Calculated properties

crystal	space group	method	density of states within about 0.2 eV of the Fermi level [states/eV per atom]
Pt2Pd2Cd intermetallic	Immm, #71	r2SCAN-L	1.063